vdW-DF2 gives a Br dopant on a Te site (BrTe) (site 1 of 3) in ordered W0.5Mo0.5Se0.5Te1.5 in Pmm2, No. 25 (substituted fraction x = 1/12) an energy of substitution of 0.25 eV.